- TiRuRhSn in F-43m: PBEsol (remark: doubtful: the cell is unstable against strain in DFT) elastic stiffness constant C11 139.3 GPa, elastic stiffness constant C12 250.0 GPa, elastic stiffness constant C44 63.26 GPa
- magnesium beryllium antimonide (MgBe2Sb2) in P-3m1: PBEsol (remark: doubtful: the cell is unstable against strain in DFT) elastic stiffness constant C11 103.8 GPa, elastic stiffness constant C12 47.31 GPa, elastic stiffness constant C13 33.15 GPa, elastic stiffness constant C33 115.0 GPa, elastic stiffness constant C44 -15.58 GPa
- Ge4As7N in R3: PBEsol (remark: doubtful: the cell is unstable against strain in DFT) elastic stiffness constant C11 91.11 GPa, elastic stiffness constant C12 66.18 GPa, elastic stiffness constant C13 45.91 GPa, elastic stiffness constant C33 99.66 GPa, elastic stiffness constant C44 -4.98 GPa
- rubidium lithium antimonide (RbLi2Sb) in R3m: PET-OMat-S (machine-learned potential) elastic stiffness constant C11 48.76 GPa, elastic stiffness constant C12 8.32 GPa, elastic stiffness constant C13 1.09 GPa, elastic stiffness constant C33 30.20 GPa, elastic stiffness constant C44 0.31 GPa
- Mg-Pd-Ag compound MgPd2Ag in P4/mmm: SevenNet-0 (machine-learned potential) (remark: doubtful: it relaxed to a cell whose proportions differ from the given one's by over 8%) elastic stiffness constant C11 96.15 GPa, elastic stiffness constant C12 98.68 GPa, elastic stiffness constant C13 95.92 GPa, elastic stiffness constant C33 110.8 GPa, elastic stiffness constant C44 38.30 GPa
- Nb-Pt-Cu-Al compound NbPtCuAl in F-43m: MACE-MPA-0 (machine-learned potential) elastic stiffness constant C11 171.3 GPa, elastic stiffness constant C12 178.9 GPa, elastic stiffness constant C44 70.34 GPa
- BaZnBiBr in R-3m: PBEsol elastic stiffness constant C11 51.87 GPa, elastic stiffness constant C12 22.94 GPa, elastic stiffness constant C13 18.29 GPa, elastic stiffness constant C33 15.63 GPa, elastic stiffness constant C44 0.31 GPa
- MgPb3O4 in P-43m: PBEsol (remark: doubtful: the cell is unstable against strain in DFT) elastic stiffness constant C11 89.57 GPa, elastic stiffness constant C12 72.78 GPa, elastic stiffness constant C44 -49.48 GPa
- strontium tin nitride (SrSnN2) in I-42d: PBEsol+D3(BJ)-ATM (remark: doubtful: the cell is unstable against strain in DFT) elastic stiffness constant C11 244.0 GPa, elastic stiffness constant C12 72.35 GPa, elastic stiffness constant C13 68.31 GPa, elastic stiffness constant C33 83.46 GPa, elastic stiffness constant C44 47.31 GPa
- radium calcium palladium oxide (RaCaPd2O6) in P3m1: PET-MAD-S 1.6 (machine-learned potential) (remark: doubtful: the cell is unstable against strain in DFT) elastic stiffness constant C11 117.2 GPa, elastic stiffness constant C12 37.68 GPa, elastic stiffness constant C13 17.42 GPa, elastic stiffness constant C33 269.3 GPa, elastic stiffness constant C44 -0.95 GPa
- MgZnSn in P63/mmc: PET-OMAD-S (machine-learned potential) elastic stiffness constant C11 61.15 GPa, elastic stiffness constant C12 70.49 GPa, elastic stiffness constant C13 37.21 GPa, elastic stiffness constant C33 88.54 GPa, elastic stiffness constant C44 5.76 GPa
- rubidium thallium tantalum selenide (Rb2TlTaSe4) in I-42m: PBEsol elastic stiffness constant C11 35.01 GPa, elastic stiffness constant C12 5.53 GPa, elastic stiffness constant C13 5.27 GPa, elastic stiffness constant C33 54.84 GPa, elastic stiffness constant C44 -0.78 GPa
- Cs2Na2HgSb2 in R-3m: BLYP+D3(BJ) elastic stiffness constant C11 18.59 GPa, elastic stiffness constant C12 6.90 GPa, elastic stiffness constant C13 8.46 GPa, elastic stiffness constant C33 27.73 GPa, elastic stiffness constant C44 -6.31 GPa
- NaTiSe2 in I-4m2: MACE-MPA-0 (machine-learned potential) elastic stiffness constant C11 57.45 GPa, elastic stiffness constant C12 11.93 GPa, elastic stiffness constant C13 20.28 GPa, elastic stiffness constant C33 60.55 GPa, elastic stiffness constant C44 -1.92 GPa
- D022 WNi3: EAM (force field) elastic stiffness constant C11 211.0 GPa, elastic stiffness constant C12 292.8 GPa, elastic stiffness constant C13 171.0 GPa, elastic stiffness constant C33 216.5 GPa, elastic stiffness constant C44 101.9 GPa
- potassium gold hydride (K2AuH5) in I4mm: PET-OMAD-S (machine-learned potential) elastic stiffness constant C11 22.45 GPa, elastic stiffness constant C12 8.45 GPa, elastic stiffness constant C13 9.12 GPa, elastic stiffness constant C33 23.39 GPa, elastic stiffness constant C44 -15.33 GPa
- KAlS2 in P-4m2: PET-OMAD-S (machine-learned potential) (remark: doubtful: the cell is unstable against strain in DFT) elastic stiffness constant C11 79.30 GPa, elastic stiffness constant C12 8.57 GPa, elastic stiffness constant C13 27.26 GPa, elastic stiffness constant C33 89.02 GPa, elastic stiffness constant C44 -35.23 GPa
- Ti-Al-Cu compound Ti2AlCu in P4/mmm: PBEsol (remark: doubtful: the cell is unstable against strain in DFT) elastic stiffness constant C11 163.1 GPa, elastic stiffness constant C12 100.1 GPa, elastic stiffness constant C13 114.7 GPa, elastic stiffness constant C33 179.6 GPa, elastic stiffness constant C44 101.0 GPa
- LaPdGaN in P4/nmm: PET-OMAD-S (machine-learned potential) elastic stiffness constant C11 110.8 GPa, elastic stiffness constant C12 128.6 GPa, elastic stiffness constant C13 105.2 GPa, elastic stiffness constant C33 229.7 GPa, elastic stiffness constant C44 35.14 GPa
- Ag-La-Cu compound Ag2LaCu in F-43m: MACE-MPA-0 (machine-learned potential) (remark: doubtful: the cell is unstable against strain in DFT) elastic stiffness constant C11 59.59 GPa, elastic stiffness constant C12 55.81 GPa, elastic stiffness constant C44 -20.40 GPa
- Ti2Mo2GeSi in P4mm: PBEsol (remark: doubtful: the cell is unstable against strain in DFT) elastic stiffness constant C11 196.3 GPa, elastic stiffness constant C12 252.6 GPa, elastic stiffness constant C13 94.86 GPa, elastic stiffness constant C33 368.1 GPa, elastic stiffness constant C44 61.43 GPa
- Ta-Au-Al compound Ta2AuAl in I4/mmm: EAM (force field) (remark: doubtful: it relaxed to a cell whose proportions differ from the given one's by over 8%) elastic stiffness constant C11 150.8 GPa, elastic stiffness constant C12 218.9 GPa, elastic stiffness constant C13 100.3 GPa, elastic stiffness constant C33 179.5 GPa, elastic stiffness constant C44 30.25 GPa
- CsSbCl6 in R-3: PET-OMat-S (machine-learned potential) elastic stiffness constant C11 5.13 GPa, elastic stiffness constant C12 3.26 GPa, elastic stiffness constant C13 3.47 GPa, elastic stiffness constant C33 18.78 GPa, elastic stiffness constant C44 1.92 GPa
- lead carbide (Pb2C) in I-4m2: PBEsol (remark: doubtful: the cell is unstable against strain in DFT) elastic stiffness constant C11 94.58 GPa, elastic stiffness constant C12 20.39 GPa, elastic stiffness constant C13 45.42 GPa, elastic stiffness constant C33 97.51 GPa, elastic stiffness constant C44 -53.53 GPa
- Pt-Zn-Ga compound PtZn2Ga in P4/mmm: PET-MAD-S 1.6 (machine-learned potential) elastic stiffness constant C11 113.8 GPa, elastic stiffness constant C12 117.5 GPa, elastic stiffness constant C13 100.8 GPa, elastic stiffness constant C33 257.1 GPa, elastic stiffness constant C44 71.56 GPa
- chromium tantalum fluoride (CrTaF6) in Fm-3m: PET-OMat-S (machine-learned potential) (remark: doubtful: the cell is unstable against strain in DFT) elastic stiffness constant C11 -1102 GPa, elastic stiffness constant C12 652.0 GPa, elastic stiffness constant C44 6.07 GPa
- zirconium niobium molybdenum germanide (ZrNbMo2Ge2) in P4mm: PBEsol (remark: doubtful: the cell is unstable against strain in DFT) elastic stiffness constant C11 210.9 GPa, elastic stiffness constant C12 249.3 GPa, elastic stiffness constant C13 111.6 GPa, elastic stiffness constant C33 364.9 GPa, elastic stiffness constant C44 78.10 GPa
- Hg-Ta-Pd compound HgTaPd in P4/nmm: HSE06 (remark: doubtful: the cell is unstable against strain in DFT) elastic stiffness constant C11 179.6 GPa, elastic stiffness constant C12 105.2 GPa, elastic stiffness constant C13 45.10 GPa, elastic stiffness constant C33 83.02 GPa, elastic stiffness constant C44 -15.00 GPa
- La-Sc-Ga compound LaScGa2 in P4/mmm: PET-MAD-S 1.6 (machine-learned potential) elastic stiffness constant C11 51.95 GPa, elastic stiffness constant C12 68.46 GPa, elastic stiffness constant C13 52.73 GPa, elastic stiffness constant C33 99.51 GPa, elastic stiffness constant C44 35.04 GPa
- thallium tungsten oxide (Tl2WO4) in I-42m: MACE-MPA-0 (machine-learned potential) elastic stiffness constant C11 30.70 GPa, elastic stiffness constant C12 31.34 GPa, elastic stiffness constant C13 20.35 GPa, elastic stiffness constant C33 17.62 GPa, elastic stiffness constant C44 0.12 GPa
- NaAgPo in P4/nmm: SOGGA elastic stiffness constant C11 56.66 GPa, elastic stiffness constant C12 11.78 GPa, elastic stiffness constant C13 21.73 GPa, elastic stiffness constant C33 42.70 GPa, elastic stiffness constant C44 -5.61 GPa
- lead magnesium zinc telluride (Pb3MgZnTe5) in R3m: PET-OMat-S (machine-learned potential) elastic stiffness constant C11 18.54 GPa, elastic stiffness constant C12 68.49 GPa, elastic stiffness constant C13 25.79 GPa, elastic stiffness constant C33 64.72 GPa, elastic stiffness constant C44 -19.42 GPa